Simulation summary

the reaction 1/2 [Al(N(CH3)2)3]2(g) + 1/2 [Cu(Me-amd)]2(g) → Cu(s) + Al(N(CH3)2)2(Me-amd)(g) + CH3NCH2(g) + 1/2 H2(g), Me-amd: N,N'-dimethylacetamidinate; ωB97M(2) with measured sublimation enthalpies (remark: the same calculation in ωB97M-V missed its lab check); ΔH_rxn(298 K): 0.87 eV